DFT results

compound & symmetry & system & theory & remark & on-site force constant of P (softest direction) [eV/Å²] & on-site force constant of P (intermediate direction) [eV/Å²] & on-site force constant of P (stiffest direction) [eV/Å²] \\
\hline
bixbyite In2O3 & Ia-3, #206 & point defect P_O, q = +3, P displaced from the lattice site on relaxation, similar to a vacancy–interstitial complex & PBEsol & - & 14.7 & 23.1 & 31.0 \\
zincblende AlAs & - & point defect P_i, q = -1 & HSE06 & from a small supercell, whose images affect the defect strongly & 7.1 & 7.4 & 18.8 \\